Simulation summary

With DFT-LDA, we obtain for TiZnCu2Se4 (I-42m) (remark: doubtful: it includes the strain energy of another functional's geometry) an enthalpy of formation of -0.54 eV/atom.